Crystal  Symmetry  Method  Remark  E − E(Pmma) [meV/atom]
TaRh  Pnma  r²SCAN-L  doubtful: it includes the strain energy of another functional's geometry  44.18
CrRh  R-3m  SCAN  not the ground state; doubtful: it includes the strain energy of another functional's geometry  150.8
FeMn  Pm-3m  PBEsol+SOC  doubtful: it includes the strain energy of another functional's geometry  231.2
MoAg  Pm-3m  TPSS  doubtful: it includes the strain energy of another functional's geometry  453.2
MoIr  Pm-3m  TPSS  doubtful: it includes the strain energy of another functional's geometry  673.5
MoCu  Pnma  HISS  doubtful: it includes the strain energy of another functional's geometry  15.11
NbCo  R-3m  MACE-MPA-0 (machine-learned potential)  doubtful: it relaxed to a cell whose proportions differ from the given one's by over 8%  296.3
NbPt  R-3m  vdW-DF-cx  doubtful: it includes the strain energy of another functional's geometry  300.3
germanium selenide  F-43m  DFT-LDA  -  228.2
LaZrNO2  Imma  r2SCAN meta-GGA  -  -85.34
NiIn₅  I4/mcm  vdW-DF3-opt2  doubtful: it includes the strain energy of another functional's geometry  23.39
Ti₂AuAg  I4/mmm  RPA@r²SCAN  -  134.3
B2 TiPt  Pm-3m  DFT-LDA  doubtful: it includes the strain energy of another functional's geometry  178.4